Computed values

Ge2 S2 Sc2 Te3 [Cm], pressure: 1.5 GPa; DFT (PBE) (remark: doubtful); reciprocal of the direction-averaged inverse hole effective mass 0.376 m_0
defect chalcopyrite HgGa2Se4 [I-4]; r2SCAN meta-GGA; reciprocal of the direction-averaged inverse hole effective mass 0.295 m_0
Hf2Zr3O10 [I4/mmm]; DFT (PBE) (remark: doubtful); reciprocal of the direction-averaged inverse hole effective mass 0.743 m_0
Bi1 In1 Sb4 Te9, nanosheet, -0.8% equibiaxial in-plane strain; DFT (PBE); reciprocal of the direction-averaged inverse hole effective mass 0.363 m_0
Ba1 O6 Pb1 Sn2 [Amm2]; DFT (PBEsol) (remark: doubtful); reciprocal of the direction-averaged inverse hole effective mass 1.395 m_0
N2 O1 Ti1 Zr1 [Cc], -3% (001) biaxial strain; r2SCAN meta-GGA (remark: doubtful); reciprocal of the direction-averaged inverse hole effective mass 1.771 m_0
Cd1 Hg1 Mg3 S1 Se4 [Pm], -1.2% (001) biaxial strain; DFT (PBE); reciprocal of the direction-averaged inverse hole effective mass 0.294 m_0
O8 Si1 Sn3 [Immm]; rSCAN; reciprocal of the direction-averaged inverse hole effective mass 1.435 m_0
Na2PdC2 [P-3m1]; DFT (PBEsol) (remark: doubtful); reciprocal of the direction-averaged inverse hole effective mass 0.757 m_0
SiO2 [I-4m2], +1.5% biaxial strain in the (100) plane; DFT (PBEsol) (remark: doubtful); reciprocal of the direction-averaged inverse hole effective mass 2.671 m_0
Al1 As4 Ga2 In1 [P-4m2], ε = -3.6% along [100], all other strain components zero; PW91 (remark: doubtful: the gap is so narrow that the bands may be inverted); reciprocal of the direction-averaged inverse hole effective mass 0.055 m_0
BaMnO3 [R3m]; DFT (PBEsol) (remark: doubtful); reciprocal of the direction-averaged inverse hole effective mass 3.377 m_0
Pt1 S8 Sn3 [P-3m1], in the Sn3PtSe8 lattice; rVV10; reciprocal of the direction-averaged inverse hole effective mass 1.489 m_0; Hill shear modulus 11.56 GPa; E_VRH 25.67 GPa; C11 78.15 GPa; C12 13.26 GPa
Mo4Se4TeS3 [Cm], +1% uniaxial strain along [100]; PBE+D3(BJ); reciprocal of the direction-averaged inverse hole effective mass 1.036 m_0; total energy per atom referenced to zero strain 0.355 meV/atom; uniaxial stress (tension positive) 0.550 GPa
Si1 Sn1 [P3m1]; DFT (PBE) (remark: doubtful: the gap is so narrow that the bands may be inverted); reciprocal of the direction-averaged inverse hole effective mass 0.072 m_0
As3 Ga4 P1 [Pc]; r2SCAN+rVV10; reciprocal of the direction-averaged inverse hole effective mass 0.151 m_0
Hf3 O8 Zr1 [P-42m]; DFT-LDA (remark: doubtful); reciprocal of the direction-averaged inverse hole effective mass 1.239 m_0
H7 Re1 Sr3 [P6_3/mmc]; DFT (PBE); reciprocal of the direction-averaged inverse hole effective mass 2.332 m_0
GaGeTe, sheet; DFT (PBE); reciprocal of the direction-averaged inverse hole effective mass 1.388 m_0; mean in-plane stiffness (2D Young's modulus) 90.01 N/m
B2 Mg1 O6 Sr2 [C2/m], -0.75% (010) biaxial strain; DFT (PBE) (remark: doubtful); reciprocal of the direction-averaged inverse hole effective mass 2.215 m_0
Mo4 S7 Se1 [P3m1], -1% (0001) biaxial strain; PBE+D3(BJ); reciprocal of the direction-averaged inverse hole effective mass 1.063 m_0; total energy per atom referenced to zero strain 3.319 meV/atom; average in-plane stress (tensile positive) -2.839 GPa
Hf1 O6 Sr2 Ti1 [Pmm2], biaxially strained by +3% in the (010) plane, cell otherwise fixed; r2SCAN meta-GGA (remark: doubtful); reciprocal of the direction-averaged inverse hole effective mass 1.409 m_0
Mg1 O6 Zn5 [R3], +2% (0001) biaxial strain; DFT (PBEsol); reciprocal of the direction-averaged inverse hole effective mass 0.561 m_0; total energy per atom referenced to zero strain 5.704 meV/atom; average in-plane stress (tensile positive) 3.913 GPa
Cl2 F1 Li3 [I4/mmm]; DFT (PBEsol) (remark: doubtful); reciprocal of the direction-averaged inverse hole effective mass 1.054 m_0